DFT (PBE) predicts that fcc copper has a single-crystal elastic constant C44 of 78.53 GPa, a Poisson's ratio ν_H in the Hill approximation of 0.340, a longitudinal wave speed c_L in a polycrystal of 4.874 km/s, a transverse sound velocity v_t of the polycrystalline aggregate of 2.397 km/s and a Debye characteristic temperature from elastic data of 349.9 K. Experiment gives it a C44 of 75 GPa (single crystal, 300 K), a Poisson's ratio of 0.36 (>99.95% purity), a longitudinal speed of sound of 4660 m/s (ultrasonic), a transverse speed of sound of 2325 m/s (298 K, annealed) and a Debye temperature of 342 K (value at absolute zero).